Simulation summary

When calcium selenate (I-4) is calculated with DFT (LDA), the formation energy per atom is -1.74 eV per atom. In the lab, CaSeO4 (phase not stated) shows a formation enthalpy of -265.25 kcal/mol (298 K).